DFT results

Hf3Zr (P-6m2, No. 187), (11-20) slab, t_film = 4.8 Å by PBE => electron work function 3.38 eV